{"compound": "Ba3MgTe2S3", "space_group": "Imm2", "method": "DFT-HSE06", "theoretical smallest valence-to-conduction band separation at the same k-point [eV]": 1.87}
{"compound": "BiInO3", "space_group": "R3c", "method": "r2SCANh", "high-frequency dielectric constant": 4.98, "frequency of the lowest Γ-point optical mode [cm⁻¹]": 81, "ω_max(Γ) with LO–TO splitting [cm⁻¹]": 639}
{"compound": "ordered Be2PdSe2.5S0.5", "space_group": "P-4m2", "method": "DFT-HSE06", "theoretical E_gap [eV]": 1.38}
{"compound": "calcite-type AlBO3", "space_group": "R-3c", "system": "temperature: 300", "method": "DFT-r2SCAN", "r2SCAN BTE lattice thermal conductivity along c at room temperature [W/mK]": 42.52}
{"compound": "simple cubic Bi", "method": "r2SCAN+rVV10", "magnetization M [μ_B/atom]": 0.00}
{"compound": "(010)-oriented LiAgTe6 surface", "space_group": "P1", "method": "r2SCAN+rVV10", "γ_surf [J/m²]": 0.36}
{"compound": "orthorhombic YF3", "method": "HSE06+D3", "theoretical E_gap [eV]": 10.33}
{"compound": "Cu2AuTaTe4", "space_group": "P-42m", "method": "DFT-r2SCAN", "bulk modulus [GPa]": 33}
{"compound": "Ge2SeS", "space_group": "R3m", "method": "DFT-r2SCAN", "energy separation to the next conduction band at the CBM [eV]": 0.72, "minimum splitting between the top two valence bands near the VBM [eV]": 2.57, "smallest principal effective mass of holes [m_0]": 0.10, "hole effective mass in the heaviest direction [m_0]": 0.21, "absolute VBM offset between spin channels [eV]": 0.00, "energy separation to the next band at the valence band maximum [eV]": 2.67}
{"compound": "NaInSe2", "space_group": "R-3m", "method": "G0W0 from r2SCAN", "lowest direct QP gap from one-shot GW starting from r2SCAN [eV]": 2.54, "direct QP gap minus fundamental QP gap (G_0W_0 from r2SCAN) [eV]": 0.27}
{"compound": "ZrSnN2", "space_group": "R3m", "method": "DFT-HSE06", "mean atomic volume [Å^3/atom]": 16.6}
{"compound": "Be10O7N2", "space_group": "R3m", "method": "DD-RSH-CAM", "theoretical E_gap [eV]": 7.36}
{"compound": "(11-20)-oriented Ag3NSeO3 surface", "space_group": "R3c", "method": "DFT-r2SCAN", "γ_surf [J/m²]": 0.48}
{"compound": "CaZr2N3", "space_group": "P-3m1", "method": "DFT-r2SCAN", "minimum plasma energy over polarizations [eV]": 2.79, "ωp,mid/ωp,max (principal values)": 1, "solar absorption efficiency of a flat surface [%]": 54, "daylight transmittance at a film thickness of 200 nm [%]": 11, "−ε1/ε2 at 555 nm": 0.00, "R(555 nm) [%]": 11}
{"compound": "PbSc2Se4", "space_group": "P2/m", "method": "DFT-HSE06", "mean atomic volume [Å^3/atom]": 26.8}
{"compound": "(01-15)-oriented Na6LaSb3 surface", "space_group": "R-3m", "method": "DFT-r2SCAN", "γ_surf [J/m²]": 0.42}
{"compound": "Zn2BeTe3", "space_group": "Cmc21", "method": "DFT-r2SCAN", "ion-clamped dielectric constant (r²SCAN)": 7.43}
{"compound": "Ni12Cu8Al3B6", "space_group": "Fm-3m", "method": "DFT-r2SCAN", "shear modulus of elasticity [GPa]": 74, "Young's modulus of elasticity [GPa]": 198}
{"compound": "GeSiBr", "space_group": "P-3m1", "method": "rev-vdW-DF2", "theoretical density [g/cc]": 3.84, "decomposition energy (negative if stable) [meV/atom]": 41}
{"compound": "wurtzite CdSe", "space_group": "P63mc", "system": "(21-30) surface", "method": "r2SCAN+rVV10", "γ_surf [J/m²]": 0.44}
{"compound": "LaMn3", "space_group": "Pm", "method": "DFT-r2SCAN", "theoretical E_gap [eV]": 0.00}
{"compound": "SiO2", "space_group": "Cc", "system": "(010) surface", "method": "DFT-r2SCAN", "γ_surf [J/m²]": 2.24, "observed": "SiO2 (amorphous): mean surface energy 0.259 J/m² (296 K, surface enthalpy, dried precipitated silica gel, heat of solution calorimetry)"}
{"compound": "NaAuGa2S4", "space_group": "Cm", "method": "r2SCANh, of the electrons alone, at long wavelengths", "linear birefringence": 0.268, "optical refractive index": 2.171}
{"compound": "CsNaY3(O2)F9", "space_group": "P-6m2", "method": "BSE on r2SCAN", "X-ray linear dichroism (XLD) at the oxygen K edge [Mb]": 18.11, "BSE core-exciton binding energy of the first O K-edge peak [eV]": 6.0}